Computed values

Ta3CN2 in Amm2, Bi substituting for Ta (3-fold site), 5.56% Bi
functional: DFT (PBE)
lattice constant a: 2.928 Å
lattice constant b: 9.356 Å
lattice constant c: 5.256 Å
mean distance from the doped site to its 3 nearest neighbours: 2.350 Å
change in volume per atom: 1.763 %

Fe2CoNiB2 in #42
functional: DFT-LDA
density of states within about 0.2 eV of the Fermi level: 1.134 states/eV per atom
spin polarisation near the Fermi level: -39.37 %
largest spin moment on one atom: 1.038 μB